{"formula": "ScMgRuPt", "sg": "F-43m", "xc": "DFT-r2SCAN", "calculated band gap [eV]": 0.0}
{"formula": "trigonal HgPdCl6", "sg": "P-31c, trigonal", "xc": "r²SCAN+rVV10 shifted to the HSE06 gap", "refractive index perpendicular to the c axis at 589 nm": 2.54, "refractive index at 589 nm for light polarized along c": 2.56}
{"formula": "MgHf2Cu6", "sg": "P6/mmm", "xc": "DFT-r2SCAN", "E_f [eV/atom]": -0.1}
{"formula": "orthorhombic CsHgNiF6", "sg": "Imma, orthorhombic", "xc": "r²SCAN+U", "size of the spin moment per nickel atom with spin-orbit interaction included [μ_B]": 0.92}
{"formula": "orthorhombic CsPa2F11", "sg": "Ibam, orthorhombic", "xc": "DFT-r2SCAN", "mean Cs Bader volume [Å³]": 36.1, "mean Pa Bader volume [Å³]": 15.4, "mean F Bader volume [Å³]": 16.8}
{"formula": "ScTi3Sn2C2", "sg": "P3m1", "xc": "DFT-r2SCAN", "E_f [eV/atom]": -0.8}
{"formula": "orthorhombic Ti5Ir6Cu", "sg": "Immm, orthorhombic", "xc": "DFT-r2SCAN", "Re(ε) at 633 nm": 14, "imaginary part of the dielectric constant at a wavelength of 633 nm": 30}
{"formula": "triclinic C10H24AlN3", "sg": "P-1, triclinic", "xc": "r²SCAN+rVV10", "conduction-band effective mass [m_0]": 1.60}
{"formula": "Tl4Y3US8", "sg": "R-3m", "xc": "r²SCAN+rVV10", "main component Vzz of the EFG tensor at Y [×10²¹ V/m²]": 1.88, "asymmetry parameter of the electric field gradient at Y": 0.16}
{"formula": "TaW4Ge2Si8", "sg": "I4/mmm", "xc": "DFT-r2SCAN", "occupation n_4p per Ge atom": 2.7, "occupied Ge 4p band center relative to the Fermi level [eV]": -4.37, "occupation n_3p per Si atom": 2.7, "occupied Si 3p band center relative to the Fermi level [eV]": -4.98}
{"formula": "tetragonal Ba2MgRh4Sb3", "sg": "P-4m2, tetragonal", "xc": "DFT-r2SCAN", "main component Vzz of the EFG tensor at Ba [×10²¹ V/m²]": -3.39, "asymmetry parameter of the electric field gradient at Ba": 0.28, "unsigned quadrupole coupling constant (QCC) of Ba [MHz]": 19.4, "highest zero-field quadrupole resonance frequency of the Ba nuclei [MHz]": 9.81, "main component Vzz of the EFG tensor at Mg [×10²¹ V/m²]": 0.86, "asymmetry parameter of the electric field gradient at Mg": 0.00}
{"formula": "monoclinic LiSr2Fe2N3", "sg": "C2/c, monoclinic", "xc": "DFT-r2SCAN", "energy offset ΔE to the next same-spin valence band [eV]": 0.84}
{"formula": "orthorhombic CaY2Pd", "sg": "Cmcm, orthorhombic", "xc": "DFT-r2SCAN", "Ca-3d N(EF) per eV per Ca atom": 0.49, "Y-4d N(EF) per eV per Y atom": 1.10, "Pd-4d N(EF) per eV per Pd atom": 0.093}
{"formula": "rhombohedral Sc4Pd2CuZn", "sg": "R-3m, rhombohedral", "xc": "DFT-r2SCAN", "stiffness coefficient c11 [GPa]": 160, "stiffness coefficient c12 [GPa]": 80.3, "stiffness coefficient c13 [GPa]": 74.0, "stiffness coefficient c33 [GPa]": 165, "stiffness coefficient c44 [GPa]": 36.8, "stiffness coefficient c14 [GPa]": -5.9}
{"formula": "K2NiF4-type Ca2GeO4", "xc": "r²SCAN with spin–orbit coupling", "SOC-corrected r2SCAN band gap [eV]": 4.03}
{"formula": "tetragonal LaPoCl", "sg": "P4/nmm, tetragonal", "xc": "r²SCAN+rVV10", "stiffness coefficient c11 [GPa]": 88.6, "stiffness coefficient c12 [GPa]": 45.9, "stiffness coefficient c13 [GPa]": 40.0, "stiffness coefficient c33 [GPa]": 96.2, "stiffness coefficient c44 [GPa]": 27.7, "stiffness coefficient c66 [GPa]": 42.6}
{"formula": "cubic K4LiCu3F12", "sg": "Im-3m, cubic", "xc": "DFT-r2SCAN", "main component Vzz of the EFG tensor at K [×10²¹ V/m²]": -0.36, "asymmetry parameter of the electric field gradient at K": 0.81, "unsigned quadrupole coupling constant (QCC) of K [MHz]": 0.532, "highest zero-field quadrupole resonance frequency of the K nuclei [MHz]": 0.293, "main component Vzz of the EFG tensor at Li [×10²¹ V/m²]": -0.067, "asymmetry parameter of the electric field gradient at Li": 0.00}
{"formula": "monoclinic Sr2AcUO6", "sg": "P2_1/c, monoclinic", "xc": "r²SCAN+U", "net magnetization [Bohr magnetons per atom]": 0.1}
{"formula": "tetragonal CaRhAl5", "sg": "P4/mmm, tetragonal", "xc": "DFT-r2SCAN", "wavelength of the dip in reflectivity [nm]": 740, "reflectance at the local minimum of the reflection spectrum [%]": 56}
{"formula": "monoclinic Hf2ZrNiPd3As4", "sg": "Pm, monoclinic", "xc": "DFT-r2SCAN", "Hf-5d N(EF) per eV per Hf atom": 0.14, "Zr-4d N(EF) per eV per Zr atom": 0.13, "Ni-3d N(EF) per eV per Ni atom": 0.10, "Pd-4d N(EF) per eV per Pd atom": 0.056, "As-4s N(EF) per eV per As atom": 0.003, "As-4p N(EF) per eV per As atom": 0.053}
{"formula": "monoclinic Pd4BiAs", "sg": "C2/c, monoclinic", "xc": "DFT-HSE06", "calculated electronic band gap Eg with SOC included [eV]": 0.00}
{"formula": "monoclinic Li3CeU2S6", "sg": "C2/m, monoclinic", "xc": "DFT-r2SCAN", "net magnetization [Bohr magnetons per atom]": 0.6}
{"formula": "monoclinic Cs3BAs2", "sg": "C2/c, monoclinic", "xc": "DFT-HSE06", "calculated Eg (direct) [eV]": 2.39, "calculated electronic band gap Eg with SOC included [eV]": 2.26, "observed": "Cs3BAs2 (monoclinic): band gap 1.8 eV (single crystal)"}
{"formula": "orthorhombic ScVRh2Sb2", "sg": "Pmn2_1, orthorhombic", "xc": "DFT-r2SCAN", "occupation n_3d per Sc atom": 1.9, "centroid of the occupied Sc 3d PDOS (E_VBM = 0) [eV]": -2.06, "occupation n_3d per V atom": 3.8, "centroid of the occupied V 3d PDOS (E_VBM = 0) [eV]": -1.84, "occupation n_4d per Rh atom": 8.4, "centroid of the occupied Rh 4d PDOS (E_VBM = 0) [eV]": -3.06}